Calculated properties

Compound & Space group & Case & Method & Remark & Result \\
\hline
Al on In's site with added H near the interface of amorphous Al2O3 on amorphous In3GaZn2O8 & - & 2.3 Å into the amorphous In3GaZn2O8 from interface 1 & hybrid DFT (HSE06) & one site in one model; not checked against measurements & binding energy of H relative to a free H atom (positive if bound), charge state +1 before and after binding 5.14 eV; binding energy of H relative to a free H atom (positive if bound), charge state 0 before and after binding 2.10 eV; binding energy of H relative to a free H atom (positive if bound), Fermi level at the VBM of amorphous In3GaZn2O8 3.99 eV; binding energy of H relative to a free H atom (positive if bound), Fermi level at midgap of amorphous In3GaZn2O8 4.90 eV; binding energy with respect to atomic H (positive = exothermic binding) at EF = EC of amorphous In3GaZn2O8 3.76 eV \\
amorphous Al2O3 with a surface F coverage of 7.2 nm⁻² & - & etch step HCl(g) → Cl (on 1 Al) + H (on 1 O) (HCl splitting its H-Cl bond, starting over Al and O), 1.11 nm² cell & transition-state theory on RPBE//r2SCAN+rVV10 & not checked against measurements; a lower path may exist; a surface atom is also pulled from its site; one patch of a glass that a learned potential made; the surface is metastable, as it has a lower form & log10 of the elementary-step rate per free surface site in s⁻¹ from the gas at p = 1 Torr and T = 250 °C 0.7; log10 of the elementary-step rate per free surface site in s⁻¹ from the gas at p = 1 Torr and T = 600 °C 1.5; common logarithm of the rate coefficient in s⁻¹ for crossing the barrier from the adsorbed state at 25 °C 5.6; common logarithm of the rate coefficient in s⁻¹ for crossing the barrier from the adsorbed state at 250 °C 8.8 \\
Pt substituting for one Ru atom at a depth of 1.3 Å in Al-terminated RuAl(100) & - & - & r2SCAN+rVV10 on rescaled rev-vdW-DF2 geometries & the same calculation in rev-vdW-DF2 missed its lab check on pure metals & substitution energy E_sub (Pt on the Ru site, elemental solid reference states) -0.97 eV; E_segr from a like site at 4.3 Å depth to this site (negative if exothermic) 0.54 eV \\
β-Si3N4(10-10) surface without terminating groups & - & etch step HBr(g) → Br (on 1 Si) + H (on 1 N) (HBr splitting its H-Br bond, starting over Si and N), 1.32 nm² cell & transition-state theory on rev-vdW-DF2//r2SCAN+rVV10 & not checked against measurements & common logarithm of the rate coefficient in s⁻¹ for crossing the barrier from the adsorbed state at 25 °C 9.1; common logarithm of the rate coefficient in s⁻¹ for crossing the barrier from the adsorbed state at 250 °C 10.5; common logarithm of the rate coefficient in s⁻¹ for crossing the barrier from the adsorbed state at 600 °C 11.3 \\
4H-carborundum & P6_3mc, #186 & nitrogen-arsenic pair (N_C–As_Si), 4H polytype, charge +1, spin 1/2, on the hexagonal site of C and the quasi-cubic site of Si, about Cs symmetry, nucleus: C with 4 Si at 1.88 to 1.89 Å, 4.69 Å from the atom with the most spin & PBEsol on HSE06 geometries & - & A_iso(¹³C) 15.5 MHz; ¹³C anisotropic hyperfine parameter b (A∥ = a + 2b) 1.76 MHz; net spin within the atom's Voronoi cell 0.018 electrons \\
amorphous form of InGaZnO4 & - & O atom (bonded to 1 In, 1 Ga and 2 Zn; 3.43 Å from the defect) at an O vacancy holding two H (charge +2; as one H on metal and a hydroxyl; the missing O was bonded to 3 In and 1 Ga; nearest metals In at 2.1 Å, In at 2.2 Å, Ga at 2.3 Å, In at 2.4 Å and Ga at 3.4 Å) & DFT (r2SCAN) & such values missed their lab check; a learned potential made the glass & ¹⁷O C_Q -2.59 MHz; asymmetry parameter η of the electric field gradient tensor 0.88 \\
baddeleyite-type TiO2 with 3 Zr for Ti in 8 formula units & - & one quasi-random cell, stress-free, space group P1 & r2SCAN+rVV10 & not checked against measurements; the baddeleyite-type cell's phonons weren't tested & length of the shortest cell axis 4.937 Å; median cell edge length 4.974 Å; longest unit-cell edge 5.206 Å; cell volume divided by the number of formula units 31.60 Å^3; max. displacement from ideal site 0.37 Å \\
zinc-blende Ge0.5Si0.5 & - & gold on the germanium site (Au_Ge), ordered model, charge -1 & r2SCAN + T-matrix & not checked against measurements; rough, as its electronic state depends on the k-points; the real, disordered material conducts heat much less well; sensitive to a small gap between the defect's levels & frequency of resonant phonon scattering 1.6 THz \\
a-HfO2/a-InGa3Zn2O8 interface with a nearby oxygen vacancy & - & 5.5 Å into the amorphous HfO2 from interface 2, total charge 0, reaction: the O vacancy + H2 → 2 H on its cations & RPBE & one path at one site in one model; the H2 is bound to the site; may include a change elsewhere in the stack; more than one step, with one saddle converged; a lower spin state wasn't relaxed; not checked against measurements & saddle-point energy relative to the neutral site and H2 at infinite separation 1.34 eV \\
ordered Hf0.5Zr0.5O2 & Pc, #7 & magnesium in an interstitial position (Mg_i), an ordered alloy, in the lowest form on its migration path & DFT-PBEsol & a rival form or path lies close; not checked against measurements & relaxation volume for q = +2, EF at the VBM 13.9 Å^3; defect relaxation volume in charge state +2 at EF = E_CBM 18.3 Å^3 \\
Cu2CaSi2 & I4/mmm, #139 & - & DFT (r2SCAN) & not checked against measurements & ħ²ω_p² (Drude, E ∥ a) 30.9 eV²; squared Drude plasma frequency (ħω_p)² along c 43.2 eV² \\
(CH3)2NNH2 adsorbed on a (0001) ruthenium surface already carrying 1.9 ethylcyclopentadienyl ligands per square nanometer & - & 1.59 nm² cell & r2SCAN+rVV10//rev-vdW-DF2 & the same calculation in rev-vdW-DF2 missed its lab check on clean surfaces; the clean surface's cell may differ in width & adsorption energy relative to that on the clean surface (positive = destabilized) 0.75 eV \\
gaseous TiCl2(NMe2)2 & - & name: dichlorobis(dimethylamido)titanium & B2GP-PLYP-D3(BJ)//ωB97X-D3(BJ) & not checked against measurements & vertical ionization energy 8.61 eV; E(neutral) − E(anion) with both at the neutral equilibrium geometry 0.46 eV; adiabatic electron affinity (EA_a) 1.17 eV; VDE of the anion 1.54 eV \\
In/Mo co-substituted anatase TiO2 with 2 In and 1 Mo on the Ti sublattice per 8 f.u. & - & lowest arrangement found, stress-free, space group P1, the ideal anatase cell's axes a ≤ b, single domain at 0 K and fixed strain & DFT-PBEsol & the same calculation in r2SCAN+rVV10 missed its lab check; the cell is polar, so this may be a frozen ferroelectric's response & mean static dielectric constant ε0 49.0; εs along a 36.9; static dielectric constant along b 90.0; static dielectric constant along c 20.1 \\
Zr3Te & I-4 & r2SCAN structure & r2SCAN + SOC & - & ρλ along the a axis at constant λ 39.7 ×10⁻¹⁶ Ω m²; ρ₀λ product along c (constant mean free path approximation) 51.8 ×10⁻¹⁶ Ω m²; ρ×λ figure of merit (constant mean free path, from the isotropic average of the conductivity tensor) 43.0 ×10⁻¹⁶ Ω m² \\
reaction Sc(N(CH3)2)3* → Sc(N(CH3)2)2* + N(CH3)2* on Al/Sc-terminated Al3Sc(111) & - & - & r2SCAN+rVV10//rev-vdW-DF2 & the same calculation in rev-vdW-DF2 missed its lab check & Ea from the adsorbed reactant 0.74 eV; TS energy vs. gas-phase reactant -2.19 eV \\